First-principles data

- Zr2Rh3Si4 (space group Cmce): r²SCAN CIE L* 76, CIELAB red-green coordinate a* -1, CIE 1976 b* coordinate 6, CIELAB chroma 6
- Ca3Mg2Pd3 (space group P63/mcm): r²SCAN average Bader charge of Ca 1.27 e, average Bader charge of Mg 1.42 e, average Bader charge of Pd -2.22 e
- monoclinic Ba8PdAu2In (space group P2/m): r²SCAN volume per atom 51 A^3/atom
- tetragonal Ni8Pt (space group I4/mmm): r²SCAN free-carrier plasma energy without interband screening 6.77 eV, smallest principal Drude plasma energy ħω_p 6.67 eV, −ε′/ε″ (633 nm) 0.69, absorptance averaged over the solar spectrum in the opaque limit 26 %, visible transmittance T_vis at a film thickness of 10 nm 19 %, width of the hyperbolic region 0.00 eV
- tetragonal Ir4PtAl5 (space group P4/mmm): r²SCAN Ir 5d PDOS at E_F (states/eV/Ir atom) 0.18, Pt 5d PDOS at E_F (states/eV/Pt atom) 0.21, Al 3p PDOS at E_F (states/eV/Al atom) 0.086
- hexagonal Hf5GaSb3 (space group P63/mcm): r²SCAN Re ε_r at 633 nm wavelength -1.6, ε_2 at 633 nm 22
- orthorhombic MgAu4In (space group Cmmm): r²SCAN ħω_p 7.75 eV, root-mean-square Fermi velocity 12.0 ×10⁵ m/s, λ × ρ_0 10.1 ×10⁻¹⁶ Ω m², minimum plasma frequency 7.59 eV, plasma frequency along the direction where it is highest 7.99 eV, resistivity–mean free path product along the best axis 9.58 ×10⁻¹⁶ Ω m²
- Sr4GeI4 (space group C2/m): r2SCAN+rVV10 electron band mass 0.44 mₑ
- tetragonal BaSr2CaSb2O (space group I4mm): r2SCAN+rVV10 distance to the convex hull 80 meV/atom, E_coh 4.22 eV per atom, density ρ 4.72 g/cc, ΔH_f (incl. SOC) -1.825 eV per atom
- cubic ScCoNiSn (space group F-43m): r²SCAN shear modulus 77.4 GPa, tensile modulus 195 GPa, Poisson ratio (ν) 0.26, density ρ 7.69 g/cc, bulk modulus of elasticity 133 GPa, elastic anisotropy (universal index) 0.45
- trigonal KPaNb2O8 (space group P-3m1): r²SCAN first-neighbor distance r(Nb–O) 1.75 Å, first-neighbor distance r(Pa–O) 2.17 Å, first-neighbor distance r(K–O) 2.89 Å
- orthorhombic Y2CoSe (space group Cmcm): r²SCAN electron occupation of the 4d subshell per yttrium atom 2.1, occupied Y 4d band centre relative to E_F -2.57 eV, electron occupation of the 3d subshell per cobalt atom 7.8, occupied Co 3d band centre relative to E_F -2.25 eV, electron occupation of the 4p subshell per selenium atom 4.6, occupied Se 4p band centre relative to E_F -4.99 eV